Calculated properties

formula	system	functional	remark	result
OH-terminated amorphous SiO₂ (4.1 OH nm⁻²)	etch step (*O)SiF3 + H(g) → *OH + SiF3(g) (H• breaking the last Si-O back bond, from the O side; once the site has reacted with 2 HF), at a site with one Si that starts bonded to F at 1.56, F at 1.57, F at 1.57 and O at 1.60 Å, whose 1.60 Å bond breaks, 1.45 nm² cell	rev-vdW-DF2//r²SCAN+rVV10	not checked against measurements; one patch of a glass that a learned potential made; one site of one small amorphous model; the surface is metastable, as it has a lower form	adsorption energy before reaction (negative if bound) -0.08 eV; reaction energy (from the separated reactants to the separated products) 0.49 eV
2×1-reconstructed Si(100) surface with each dimer atom capped by a single hydrogen atom	reaction Si-H* + In(acac)3 → Si-In(acac)2* + Hacac (ligand exchange on a hydrogen-ended surface), 1.18 nm² cell	RPBE//r²SCAN+rVV10	not checked against measurements	adsorption energy before reaction (negative if bound) 0.61 eV; reaction energy (from the separated reactants to the separated products) 0.31 eV; reaction energy (from the separated reactants to the adsorbed products, before desorption) 1.28 eV; desorption energy of the gaseous product -0.97 eV
(0001)-oriented β-Si₃N₄ covered by NH₂ and NH species at respective areal densities of 6.0 and 6.0 per nm²	etch step (*N)Si(OH)3 + H2O(g) → *NH + Si(OH)4(g) (H2O breaking the last Si-N back bond, with a neighbouring group of the surface as the proton's relay; once the site has reacted with 2 H2O), 1.50 nm² cell	rev-vdW-DF2//r²SCAN+rVV10	not checked against measurements	adsorption energy before reaction (negative if bound) -0.61 eV; reaction energy (from the separated reactants to the separated products) -0.04 eV; reaction energy (from the separated reactants to the adsorbed products, before desorption) -1.10 eV; desorption energy of the gaseous product 1.06 eV
Ge(100)-(2×1), with one H on each dimer atom	reaction Ge-H* + Ti(NMe2)4 → Ge-NMe2* + TiH(NMe2)3 (ligand's swap with surface hydrogen), 1.28 nm² cell	r²SCAN+rVV10	not checked against measurements	adsorption energy before reaction (negative if bound) -0.65 eV; reaction energy (from the separated reactants to the separated products) 0.85 eV; reaction energy (from the separated reactants to the adsorbed products, before desorption) 0.14 eV; desorption energy of the gaseous product 0.71 eV
fluorinated monoclinic ZrO2(-111), with 18.0 F per nm²	ligand transfer F* + SiBr4 → Br* + SiFBr3, which hands Br to a top Zr atom (originally bonded to 5 F and 3 O), 1.33 nm² cell	HSE06-D3(BJ)//r²SCAN+rVV10	not checked against measurements; the starting site has a lower form; the surface is metastable, as it has a lower form	adsorption energy before reaction (negative if bound) -0.71 eV; reaction energy (from the separated reactants to the adsorbed products, before desorption) -0.36 eV; reaction energy (from the separated reactants to the separated products, in the surface's lowest form found) -0.15 eV